Simulation summary

Crystal	Symmetry	Case	Functional	Result
Nb3V8Al	P3m1	-	DFT (r2SCAN)	formation energy -0.04 eV per atom
Nb4In2CN	P-3m1	-	DFT (r2SCAN)	unscreened plasma energy of free electrons 4.35 eV; least unscreened plasma energy over polarisations 2.59 eV; lowest plasmon 16.93 eV; sunlight absorbed by an opaque piece 44 %; daylight through a 10 nm film 25 %; width of hyperbolic range 0.00 eV
K3CaMn2Br9	P-3m1	-	hybrid DFT (HSE06)	calculated band gap 4.85 eV
Cs2UTeI5	I4mm	-	hybrid DFT (HSE06)	sizes of the largest moments within atomic spheres (U) 1.66 μB; sizes of the largest moments within atomic spheres (Te) 0.23 μB
sodium ruthenium oxide Na3RuO4	C2/m	-	DFT (r2SCAN)	largest spin moment within a sphere 1.44 μB
platinum indium sulfide Pt5In2S6	P21/c	-	hybrid DFT (HSE06)	calculated least direct gap 0.77 eV; calculated band gap with spin-orbit coupling 0.54 eV; calculated least direct gap with spin-orbit coupling 0.74 eV
cesium yttrium actinium oxide Cs3YAc2O6	C2/m	-	DFT (r2SCAN)	electron mass (along b) 0.47 m_e; electron mass (at 7° from the normal to the bc plane) 0.51 m_e; electron mass (at 7° from c) 0.72 m_e
rubidium actinium gold antimonide RbAcAu2Sb2	P-3m1	-	r2SCAN+rVV10	mean interband ε2 from 800 to 2500 nm 10
MgPdCu	Cm	-	DFT (r2SCAN)	electrons per atom (filled shells, Pd 4d) 9.6; band centre from the Fermi level (filled shells, Pd 4d) -3.23 eV; electrons per atom (filled shells, Cu 3d) 9.8; band centre from the Fermi level (filled shells, Cu 3d) -2.88 eV
LiMgCrF6	P-31c	-	r2SCAN+U shifted to the HSE06 gap	refractive index at long wavelengths 1.48; electronic permittivity 2.20; refractive index at 589 nm 1.49; birefringence at long wavelengths 0.017; birefringence at 589 nm 0.018; Abbe number 79
C2H7O2N3	P-1	-	r2SCAN+rVV10	elastic constant (C44) 11.9 GPa; elastic constant (C55) 11.8 GPa; elastic constant (C66) 19.4 GPa; elastic constant (C14) -1.1 GPa; elastic constant (C15) 0.3 GPa; elastic constant (C16) 4.0 GPa
Sc6Cu2Zn intermetallic	Immm	-	DFT (r2SCAN)	volume 20.2 Å³ per atom
Sr2Cu3Zn	Fmmm	-	DFT (r2SCAN)	interband ε2 (3 eV) 6.3; interband ε2 (5 eV) 2.2
sodium manganese tantalum selenide Na3Mn2TaSe6	C2/m	-	DFT (r2SCAN)	electron effective mass 0.90 electron masses
Sr3ZnAl4	Pmmn	-	DFT (r2SCAN)	colour CIELAB (L*) 79; colour CIELAB (a*) -1; colour CIELAB (b*) 2; colour CIELAB (C*) 2
potassium cobalt iridium sulfide KCoIrS3	P21/m	-	DFT (r2SCAN)	magnetic moment 0.00 μB per atom
Sb2CNH3F14	P21/m	121Sb Mössbauer spectrum	r2SCAN+rVV10	mean isomer shift against InSb 9.72 mm/s
Sc2IrZn16	R3m	-	DFT (r2SCAN)	states at the Fermi level per eV per atom of its element (Sc 3d) 1.32; states at the Fermi level per eV per atom of its element (Ir 5d) 0.59; states at the Fermi level per eV per atom of its element (Zn 3d) 0.010
ScHfGa2	Amm2	-	DFT (r2SCAN)	bulk modulus 107 GPa
potassium yttrium tin sulfide K2Y4Sn2S11	P4/ncc	-	r2SCAN+rVV10	energy above hull 21 meV/atom; cohesive energy 4.87 eV/atom; density 3.28 g/cm³; formation energy with spin-orbit coupling -1.710 eV/atom
EuHf(BO3)2	R-3	-	DFT (r2SCAN)	mean Bader basin volume (Eu) 18.7 Å³; mean Bader basin volume (Hf) 9.9 Å³; mean Bader basin volume (B) 1.6 Å³; mean Bader basin volume (O) 14.9 Å³
Hf6CoCu	I4/mmm	-	DFT (r2SCAN)	log moment slope with log volume 1.48; hydrostatic bulk modulus 119 GPa
Zr3Mn2Cu intermetallic	P4/mmm	-	DFT (r2SCAN)	electrons per atom (filled shells, Zr 4d) 3.3; band centre from the Fermi level (filled shells, Zr 4d) -1.90 eV; electrons per atom (filled shells, Mn 3d) 5.5; band centre from the Fermi level (filled shells, Mn 3d) -2.85 eV; electrons per atom (filled shells, Cu 3d) 9.6; band centre from the Fermi level (filled shells, Cu 3d) -3.47 eV
radium manganese sulfide RaMnS3	P63/mmc	-	DFT (r2SCAN)	sizes of spin moments (with spin-orbit coupling, Mn) 2.91 μB